{"formula": "amorphous Ga2O3", "case": "O atom (bonded to 4 Ga at 1.95 to 2.10 Å), non-defective cell, melt-quench realization 7", "xc": "DFT-r2SCAN", "remark": "such values missed their lab check; a learned potential made the glass", "¹⁷O NMR quadrupolar coupling parameter C_Q [MHz]": 1.57, "asymmetry parameter of the nuclear quadrupole interaction": 0.39}
{"formula": "a-InGaZnO (In:Ga:Zn = 1:2:1)", "case": "O atom (bonded to 3 Ga; 3.23 Å from the defect) at interstitial H (charge -1; as a hydroxyl; nearest metals Ga at 2.5 Å, In at 2.7 Å, In at 3.0 Å, Ga at 3.1 Å and Zn at 3.1 Å)", "xc": "HSE06 on r2SCAN geometries", "remark": "such values missed their lab check; a learned potential made the glass; it may ionize in a larger cell; metals trap two of the electrons, and in HSE06 such forms are almost never as stable as charge +1", "¹⁷O NMR quadrupolar coupling parameter C_Q [MHz]": 5.01}
{"formula": "amorphous InZnO_x (In/Zn = 2/1)", "case": "O atom (bonded to 3 In; 3.87 Å from the defect) at interstitial H (charge -1; as H on metal; nearest metals In at 1.8 Å, In at 1.9 Å, In at 3.0 Å, In at 3.4 Å and Zn at 3.7 Å)", "xc": "DFT-r2SCAN", "remark": "such values missed their lab check; a learned potential made the glass; usually not the lowest form at this charge; includes a lasting rearrangement of the glass", "¹⁷O NMR quadrupolar coupling parameter C_Q [MHz]": 3.68, "asymmetry parameter of the nuclear quadrupole interaction": 0.70}
{"formula": "a-InGaZnO (In:Ga:Zn = 2:3:1)", "case": "O atom (bonded to 3 Ga; 1.86 Å from the defect) at an O vacancy holding two H (charge +2; as one H on metal and a hydroxyl; the missing O was bonded to 1 In and 2 Ga; nearest metals Ga at 1.9 Å, In at 1.9 Å, Ga at 3.1 Å, Ga at 3.2 Å and Ga at 3.6 Å)", "xc": "LAK on r2SCAN geometries", "remark": "such values missed their lab check; a learned potential made the glass; includes a lasting rearrangement of the glass; the sign means little, as η is near 1", "¹⁷O NMR quadrupolar coupling parameter C_Q [MHz]": 2.61}
{"formula": "amorphous In-Ga oxide (In:Ga = 2:1)", "case": "O atom (bonded to 4 In at 2.16 to 2.30 Å), defect-free, quenched sample 6", "xc": "DFT-r2SCAN", "remark": "such values missed their lab check; a learned potential made the glass", "¹⁷O NMR quadrupolar coupling parameter C_Q [MHz]": 4.32, "asymmetry parameter of the nuclear quadrupole interaction": 0.20}
{"formula": "amorphous In-Zn oxide (In:Zn = 1:1)", "case": "O atom (bonded to 1 In and 3 Zn; 2.98 Å from the defect) at an O vacancy (charge +2; the missing O was bonded to 3 In and 1 Zn; nearest metals Zn at 1.8 Å, In at 2.5 Å, In at 2.7 Å, In at 2.7 Å and Zn at 3.0 Å)", "xc": "HSE06 on r2SCAN geometries", "remark": "such values missed their lab check; a learned potential made the glass; includes a lasting rearrangement of the glass", "¹⁷O NMR quadrupolar coupling parameter C_Q [MHz]": -2.87}
{"formula": "amorphous InGaO_x (In/Ga = 3/1)", "case": "O atom (bonded to 3 In and 1 Ga; 3.71 Å from the defect) (the higher in coupling of 2 such) at interstitial H (charge -1; as a hydroxyl; nearest metals Ga at 2.3 Å, In at 2.6 Å, In at 2.8 Å, Ga at 3.0 Å and In at 3.3 Å)", "xc": "HSE06 on r2SCAN geometries", "remark": "such values missed their lab check; a learned potential made the glass; the structure isn't a minimum in HSE06; it may ionize in a larger cell; metals trap two of the electrons, and in HSE06 such forms are almost never as stable as charge +1; includes a lasting rearrangement of the glass", "¹⁷O NMR quadrupolar coupling parameter C_Q [MHz]": 3.50}
{"formula": "amorphous GaZnO_x (Ga/Zn = 1/5)", "case": "O atom (bonded to 4 Zn; 3.59 Å from the defect) at an O vacancy (charge +2; the missing O was bonded to 1 Ga and 3 Zn; nearest metals Zn at 1.8 Å, Zn at 2.1 Å, Zn at 2.3 Å, Ga at 2.5 Å and Zn at 3.2 Å)", "xc": "LAK on r2SCAN geometries", "remark": "such values missed their lab check; a learned potential made the glass", "¹⁷O NMR quadrupolar coupling parameter C_Q [MHz]": -1.83}
{"formula": "a-InGaZnO (In:Ga:Zn = 1:3:6)", "case": "O atom (bonded to 1 Ga and 3 Zn at 1.87 to 2.05 Å), non-defective cell, melt-quench realization 8", "xc": "HSE06 on r2SCAN geometries", "remark": "such values missed their lab check; a learned potential made the glass", "¹⁷O NMR quadrupolar coupling parameter C_Q [MHz]": 2.49}
{"formula": "a-InGaZnO (In:Ga:Zn = 1:1:4)", "case": "O atom (bonded to 1 Ga and 3 Zn; 3.12 Å from the defect) at an O vacancy (charge 0; the missing O was bonded to 1 In and 3 Zn; nearest metals Zn at 1.5 Å, Zn at 1.6 Å, Zn at 1.6 Å, In at 2.4 Å and Zn at 3.6 Å)", "xc": "HSE06 on r2SCAN geometries", "remark": "such values missed their lab check; a learned potential made the glass", "¹⁷O NMR quadrupolar coupling parameter C_Q [MHz]": -2.43}
{"formula": "amorphous InGaO_x (In/Ga = 1/1)", "case": "O atom (bonded to 2 In and 1 Ga; 3.74 Å from the defect) at an O vacancy holding one H (charge -1; as H on metal; the missing O was bonded to 2 In and 1 Ga; nearest metals Ga at 1.5 Å, In at 1.8 Å, In at 2.3 Å, Ga at 3.0 Å and Ga at 3.3 Å)", "xc": "LAK on r2SCAN geometries", "remark": "such values missed their lab check; a learned potential made the glass; it may ionize in a larger cell; metals trap two of the electrons, and in HSE06 such forms are almost never as stable as charge +1", "¹⁷O NMR quadrupolar coupling parameter C_Q [MHz]": 5.42}
{"formula": "amorphous In-Ga oxide (In:Ga = 1:5)", "case": "O atom (bonded to 3 Ga at 1.83 to 2.04 Å) (the higher in coupling of 2 such), defect-free, quenched sample 3", "xc": "DFT-r2SCAN", "remark": "such values missed their lab check; a learned potential made the glass", "¹⁷O NMR quadrupolar coupling parameter C_Q [MHz]": 6.02, "asymmetry parameter of the nuclear quadrupole interaction": 0.36}